Simulation summary

Calculations on the Te_{Cl} defect in Cl6Cs2TiTl (R-3) (1 in 18) with r2SCAN meta-GGA yield a total magnetic moment per cell of 2 μ_B and a maximum site-projected spin moment of 0.872 μ_B. With HSE06 hybrid DFT, we obtain for the (100) surface plane of BiLuO3 (Pnma) (6.1 Å film) a surface energy σ of 0.8 J m⁻². With HSE06 hybrid DFT, we obtain for a (001) thin film of IrPt (about 8 Å thick, with Rh for the outermost Ir) a computed E_gap of 0.0 eV. Calculations on the (001) surface of RhNi5Cu6 (P2/m) (12.3 Å film) with GGA-PBEsol yield a total magnetic moment per atom of 0.1 μ_B/atom. Calculations on the (110) surface of SnSeTe (C2/m) (7.6 Å film) with TM (remark: doubtful: it includes the strain energy of another functional's geometry) yield a surface energy σ of 0.4 J m⁻². Calculations on DyNiSb2 (P4/nmm) with vdW-DF2 yield a density of states N(E) averaged over approximately EF ± 0.4 eV of 1.295 states/eV per atom, a spin polarization near the Fermi level of -57.99 % and a maximum site-projected spin moment of 4.470 μ_B. Calculations on W3Mo3RuIr (R3) with AM05 yield a density of states N(E) averaged over approximately EF ± 0.4 eV of 1.022 states/eV per atom. With GGA-PBEsol, we obtain for BCdCl2CsO3Zn (R3) an electron effective mass m* of 0.52 m_0. Calculations on the V_{Ti} (q = 0) defect (next to 2 C and 4 N) in CCrN4Ti4 (C2/m) (30-atom cell, from the pure elements) with GGA-PBEsol (remark: not the ground state) yield a defect formation enthalpy ΔHf of 4.6 eV. Calculations on the O_{i} (q = 0) defect in ordered Zr0.2Ti0.8S2 (P-3m1) (45-atom cell) with r2SCAN+D3(BJ)-ATM yield a computed E_LUMO − E_HOMO of 0.050 eV. Calculations on Bi3InTe6 (Cm) with mTASK yield a computed width of the largest electronic gap close to EF of 0.566 eV and a computed E_LUMO − E_HOMO of 0.566 eV. Calculations on the (100) surface of TiW2NbO8 (Cmmm) (10.1 Å film) with r2SCAN meta-GGA yield a surface energy σ of 1.3 J m⁻². Calculations on the Ti_{i} (q = 0) defect in P3Ti4 (I-43d) (28-atom cell) with r2SCAN meta-GGA yield a maximum host-atom displacement Δr_max of 0.356 angstrom. With GGA-PBEsol, we obtain for the (100) surface of GaS (Pnnm) (10.4 Å film) a VBM depth below vacuum of 5.7 eV. Experimentally, GaS (P63/mmc) has an ionisation energy of 6.5 eV. With HSE06 hybrid DFT, we obtain for the H_{i} (q = 0) defect in CsH4KPd (I-4m2) (56-atom cell) a computed width of the largest electronic gap close to EF of 1.847 eV, a computed E_LUMO − E_HOMO of 1.847 eV, a total magnetic moment per cell of 1 μ_B and a maximum site-projected spin moment of 0.206 μ_B. Calculations on the (101) surface plane of O2Sb3Sr6 (I4/mmm) (4.9 Å film) with AM05 yield a computed E_gap of 0.0 eV. With GGA-PBEsol, we obtain for RbTl2ClBr2 (Cm) a shear modulus (VRH average) of 7.33 GPa, a Young's modulus (Voigt–Reuss–Hill average) of 19.48 GPa, a highest Gamma-point phonon wavenumber of the calculated cell of 136.6 cm⁻¹, a ΔH_mix relative to Tl3ClBr2 (P-3m1) and Rb3ClBr2 (P-3m1) of 0.687 meV atom⁻¹, an isotropic Poisson ratio (VRH) of 0.329 and a polycrystalline longitudinal sound velocity of 2.309 km/s. Calculations on the P_{Pt} (q = 0) defect in PPtTm (P-6m2) (24-atom cell, from the pure elements) with GGA-PBEsol yield a defect formation enthalpy ΔHf of 1.2 eV. With r2SCAN meta-GGA, we obtain for the (100) surface plane of CaH4KRb (I4mm) (6.6 Å film) a surface energy σ of 0.3 J m⁻². With r2SCAN meta-GGA, we obtain for the N_{O} defect (next to 2 Al and 2 Ga) in Al2CuGa3O8 (Imm2) (1 in 16) a total magnetic moment per cell of 1 μ_B and a maximum site-projected spin moment of 0.405 μ_B. Calculations on a neutral Sn vacancy (next to 1 Ni, 4 Pd and 4 Sn) in Pd3NiSn6 (P21/c) (40-atom cell) with r2SCAN meta-GGA yield an average nearest-neighbor outward relaxation at the defect site of 0.002 angstrom and a maximum host-atom displacement Δr_max of 0.969 angstrom. With MS-B86bl, we obtain for the Pb_{Pt} defect in CaO4Pt2 (P42/mmc) (1 in 8) (remark: doubtful: it includes the strain energy of another functional's geometry) a substitution energy of 0.0 eV. Calculations on the V_{Cl} (q = 0) defect in KICl2 (potassium dichloroiodate) (C2/c) (32-atom cell) with HSE12 (remark: doubtful) yield a computed width of the largest electronic gap close to EF of 2.417 eV. Calculations on the P_{S} defect (site 1 of 2) in Ag2HgS3SeSn (Cm) (1 in 12) with GGA-PBEsol (remark: doubtful) yield a substitution energy of 1.1 eV.